Calculated properties

Crystal & Symmetry & System & Theory & Remark & Result \\
\hline
InGaZnO₄ (amorphous, quench rate = 3 K/ps) & - & In atom (bonded to 5 O; 2.65 Å from the defect) at an O vacancy holding two H (charge +2; as one H on metal and a hydroxyl; the missing O was bonded to 2 In and 2 Zn; nearest metals In at 2.1 Å, In at 2.1 Å, Zn at 2.2 Å, Zn at 2.5 Å and Ga at 3.4 Å) & DFT (r2SCAN) & such values missed their lab check, which had only other elements; a learned potential made the glass & quadrupole coupling constant C_Q of ¹¹⁵In -272 MHz; quadrupolar asymmetry parameter ηQ 0.62 \\
the reactant complex of the gas-phase reaction Ru(dmpd)2 + Si(OH)(NH2)3 → Ru(OSi(NH2)3)(dmpd) + Hdmpd & - & singlet; second reactant: a molecular model of a silanol on nitride; surface modeled: silicon nitride; Hdmpd: 2,4-dimethyl-1,3-pentadiene, dmpd: 2,4-dimethylpentadienyl & ωB97X-D3(BJ) & - & Ru–C distance (bond broken in the reaction) 2.16 Å; Mayer bond order of the reaction's scissile Ru–C bond 2.72; H–O distance (bond broken in the reaction) 0.97 Å; Mayer bond order of the reaction's scissile H–O bond 0.85; Ru–O distance (bond formed in the reaction) 3.69 Å; Mayer bond index of the Ru-O bond that the reaction creates 0.02 \\
hexagonal MoC (molybdenum monocarbide) & P6̄m2 & Y-on-Mo substitution, Δμi ≤ 0 and vacancy E_f ≥ 0 as the only bounds on the rich limits, no limits from other compounds & DFT (r2SCAN) & not checked against measurements & heat of solution of bulk yttrium at the Mo-rich limit 3.40 eV; heat of solution of bulk yttrium at the C-rich limit 2.97 eV \\
the reaction CoCp2(g) + 10 O2(g) → Co(s) + 10 CO2(g) + 5 H2(g) & - & - & RPBE//rev-vdW-DF2 & this method missed its lab check, putting depositions too far uphill & electronic energy of reaction -40.58 eV; ΔrG at 200 °C, pi = 1 bar for every gas -43.02 eV; ΔrG at 300 °C, pi = 1 bar for every gas -43.42 eV; ΔrG at 400 °C, pi = 1 bar for every gas -43.83 eV \\
otherwise clean InP(110) & - & reaction C2H5* + H* → C2H6(g) (recombinative desorption) at two top atoms that face each other across a trough (In-C2H5 and P-H), 1.47 nm² cell & rev-vdW-DF2//r²SCAN+rVV10 & r2SCAN+rVV10 missed its lab check on barriers & energy barrier 0.96 eV; activation energy of the reverse reaction starting from the adsorbed products 1.69 eV \\
orthorhombic IrSi (iridium monosilicide) & Pnma & Mnᵢ diffusion, lattice parameters b < a < c & optB86b-vdW on r²SCAN geometries & - & Mn magnetic moment in the lowest-energy configuration 1.55 μB \\
periclase (magnesium monoxide) & - & N-N pair (N_O–N_O), charge -1, spin 1/2, about D2h symmetry, nucleus: O with 6 Mg at 2.05 to 2.16 Å, 3.02 Å from the atom with the most spin, mean of 4 alike & r²SCAN on HSE06 geometries & in a test radical the isotropic part was over 25% off the all-electron value & a_iso(¹⁷O) 3.15 MHz; anisotropic part b of the ¹⁷O hyperfine interaction (A∥ = a_iso + 2b) -0.36 MHz \\
wurtzite Zn₀.₆₇Mg₀.₃₃O doped with In (4.17% of cation sites), charge-compensated by cation vacancies (2.08% of cation sites) & - & fully relaxed Zn₂₉Mg₁₆In₂O₄₈ supercell, one special quasi-random structure & r²SCAN+rVV10 & this method missed its lab check & electronic dielectric constant in the basal plane 3.68; ε∞ (E ∥ c) 3.75 \\